amorphous phase of InGaZnO4 (3 K/ps quench), O atom (bonded to 1 In and 2 Ga; 3.71 Å from the defect) at interstitial H (charge -1; as a hydroxyl; nearest metals Ga at 2.4 Å, In at 2.5 Å, Zn at 2.6 Å, In at 2.6 Å and Ga at 3.5 Å) by DFT-r2SCAN (remark: not checked against measurements; a learned potential made the glass; metals trap two of the electrons, and in HSE06 such forms are almost never as stable as charge +1; includes a lasting rearrangement of the glass; without the cell's charged background, about 0.2 eV higher per unit of positive charge; with the core hole its sign may differ) => initial-state O 1s core-level binding energy shift relative to the O average in the defect-free film 0.60 eV, initial-state O 1s core-level binding energy shift relative to the same atom in the defect-free structure 0.42 eV